| Formula | Symmetry | System | Method | Remark | Result |
|---|---|---|---|---|---|
| the gas-phase dissociative ionization e⁻ + AlMe(NMe3) → Al(NMe3) + CH3⁺ + 2 e⁻ | - | - | ωB97M-V//ωB97X-D3(BJ) | not checked against measurements | thermochemical threshold energy at 0 K 12.81 eV |
| wurtzite GaN | P63mc | Li on Ga's site next to interstitial Li, charge -1, Cs symmetry, local vibrational mode: the 9th highest of 9 found about its light atoms, in a phonon gap | r²SCAN | its lab check passed, but had no case like this; further local modes may be missing | isotope shift of the harmonic wavenumber (⁶Li in place of ⁷Li at both of the defect's Li) 9.1 cm-1 |
| isolated slab with 6 metal-atom layers built from bulk ferroelectric Pca21 Hf₀.₅Zr₀.₅O₂ in the (001) orientation | - | polar axis along c, alternating Hf/Zr layers, uptake of 2 H₂O per 26 Å² on each face, face polarity labels taken from the as-cut slab | HSE06 on r²SCAN+rVV10 geometries | the same calculation in r2SCAN+rVV10 missed its lab check; the film left that phase as it relaxed, and what it became depends on the search; rough, as the bare film leaves this phase | energy change from the bare film (per H2O taken up, negative if favorable) -1.273 eV |
| gaseous ZrBr3 | - | name: zirconium tribromide | B2GP-PLYP-D3(BJ)//ωB97X-D3(BJ) | not checked against measurements; a ground state's spin is unsure | adiabatic electron affinity 1.41 eV; anion vertical detachment energy 1.67 eV |
| O/RhAl(110), CsCl-type substrate, one adsorbed O atom per cell | - | 100 Å² surface supercell | LAK + Boltzmann transport | the same calculation in r2SCAN missed its lab check on pure metals; a wider cell would probably scatter more | diffuseness 1 - p of electron scattering (share of drift momentum lost, 0 if specular) 0.329; added resistivity times thickness per surface of a thick film (averaged over current directions) 9.64 μΩ cm nm; added resistivity times thickness per surface of a thick film (current along [001]) 11.45 μΩ cm nm; added resistivity times thickness per surface of a thick film (current along [1-10]) 7.94 μΩ cm nm; diffuse-scattering cross-section per defect 23.0 Å²; rise in resistivity times thickness over the clean surface's, scaled to one defect per nm² 6.75 μΩ cm nm |
| N on O's site in amorphous Ga-Zn oxide (Ga:Zn = 2:1) | - | at an O site originally bonded to Ga at 1.85 Å, Ga at 1.92 Å, Zn at 2.20 Å, Zn at 2.24 Å, Fermi level at the conduction band minimum, against ½N2 and ½O2 | DD-PBE0 | a learned potential made the glass; not checked against measurements, and a related check on crystals missed; a single hole may be bound too weakly; one site in one model; may include the glass's own relaxation | formation energy (charge 0) 4.85 eV |
| gas-phase abstraction reaction of TaBr₅ with SiCl₃ to give TaBr₄ and SiBrCl₃ | - | - | ωB97M-V//ωB97X-D3(BJ) | this method missed its lab check on transition metals' reaction enthalpies; strong spin-orbit coupling is left out | reaction enthalpy at 298 K -133.9 kJ/mol; Gibbs energy of reaction at 100 °C and 1 bar -135.8 kJ/mol; Gibbs energy of reaction at 200 °C and 1 bar -135.9 kJ/mol; Gibbs energy of reaction at 300 °C and 1 bar -136.0 kJ/mol; Gibbs energy of reaction at 400 °C and 1 bar -136.0 kJ/mol |
| pristine Si(100) in the p(2×2) asymmetric-dimer structure | - | band of the Mo-O stretch of O bonded to Mo (one mode per cell) at the reacting site after the step MoO2Cl2 → MoO2Cl* + Cl*, computational cell 1.2 nm² in area | r²SCAN+rVV10 | the product may have lower forms | harmonic wavenumber 1026 cm-1 |